According to MACE-MPA-0 (machine-learned potential), K₂Li₂PtO₄ (C2/m) has a shear modulus (Hill average) of 31.38 GPa, a Young's modulus (Hill average) of 81.00 GPa, a Poisson's ratio (Hill average) of 0.291, a longitudinal speed of sound in a polycrystal of 4.567 km/s, a transverse speed of sound in a polycrystal of 2.480 km/s and an elastic Debye temperature of 353.1 K.
At the r²SCAN level, Ba₂RhNbO₆ (Fm3̄m) shows a shear modulus (Hill average) of 97.84 GPa, a Young's modulus (Hill average) of 247.6 GPa, an elastic constant C11 of 330.6 GPa, an elastic constant C12 of 98.15 GPa and an elastic constant C44 of 87.18 GPa.
At the PET-OMAD-S+D3(BJ) (machine-learned potential) level, Zn₃Se₂Te (C222) shows a shear modulus (Hill average) of 26.43 GPa, a Young's modulus (Hill average) of 69.51 GPa, a Poisson's ratio (Hill average) of 0.315, a longitudinal speed of sound in a polycrystal of 4.141 km/s, a transverse speed of sound in a polycrystal of 2.152 km/s and an elastic Debye temperature of 250.8 K.
According to PET-OMat-S (machine-learned potential), AuGa5Te8 (P-42m) has a shear modulus (Hill average) of 15.51 GPa, a Young's modulus (Hill average) of 39.19 GPa, an elastic constant C11 of 41.02 GPa, an elastic constant C12 of 23.16 GPa, an elastic constant C13 of 19.01 GPa and an elastic constant C33 of 43.95 GPa.
According to r²SCAN, AgGaTe2 (P-4m2) has a shear modulus (Hill average) of 16.93 GPa, a Young's modulus (Hill average) of 45.32 GPa, an elastic constant C11 of 74.01 GPa, an elastic constant C12 of 25.24 GPa, an elastic constant C13 of 39.25 GPa and an elastic constant C33 of 65.34 GPa.
At the GGA-PBEsol level, Cs₄AuBr₂Cl (P2/m) shows a shear modulus (Hill average) of 5.64 GPa, a Young's modulus (Hill average) of 14.67 GPa, a Poisson's ratio (Hill average) of 0.300, a longitudinal speed of sound in a polycrystal of 2.148 km/s, a transverse speed of sound in a polycrystal of 1.147 km/s and an elastic Debye temperature of 107.5 K.
According to PET-OMAD-S (machine-learned potential), rock-salt ScS (Fm-3m) has a shear modulus (Hill average) of 58.34 GPa, a Young's modulus (Hill average) of 147.7 GPa, an elastic constant C11 of 267.6 GPa, an elastic constant C12 of 23.76 GPa, an elastic constant C44 of 33.85 GPa and a highest zone-centre vibration of the computed cell of 344.5 cm⁻¹.
At the GGA-PBEsol level, CsRbKSb (F-43m) shows a shear modulus (Hill average) of 8.39 GPa, a Young's modulus (Hill average) of 20.92 GPa, an elastic constant C11 of 20.33 GPa, an elastic constant C12 of 10.51 GPa and an elastic constant C44 of 12.01 GPa.